Calculated properties

## ZrNbN2 (Pmma)
r2SCAN+D3(BJ) results
near-Fermi-level density of states (DOS, window half-width ≈ 0.2 eV): 0.422 states/eV per atom